Task: estimate the LDA result for InSn in P4/mmm (-2% axial strain in the [100] direction) (remark: doubtful: the k-mesh, or the interpolation on it, may be too coarse; without LO-TO splitting).
Answer: highest zone-center phonon 94 cm⁻¹

Task: estimate the DSH result for Al₄GeO₈ in C2/m (uniaxially strained by +2% along [100], zero transverse strain).
Answer: calculated smallest direct gap 7.924 eV

Task: estimate the HSE06 result for CaIrSn in P4/nmm (+3% biaxial strain in the (001) plane).
Answer: lowest optical phonon at the zone centre (negative if imaginary) 85.85 cm⁻¹

Q: What does r²SCAN give for RbSrSbCl₆ in P312?
A: The volume is 35.7 Å³ per atom.